| crystal | system | method | remark | shift of the electron barrier (doped less clean) [eV] |
|---|---|---|---|---|
| TiC(111)/4H-SiC(000-1) contact with interfacial P_Si substitution | 0.76×10¹⁴ cm⁻² | DFT (r2SCAN) | a nearly equal site gives another shift; the Fermi level reaches a band edge; an idealized interface; this method failed its lab check on Si and Ge | -0.13 |
| B in place of Ge at the interface of NiGe(001) on Ge(001) | 1.03×10¹⁴ per cm² | DFT (r2SCAN) | another sort of site lies lower; the Fermi level reaches a band edge; an idealized interface; this method failed its lab check | 0.00 |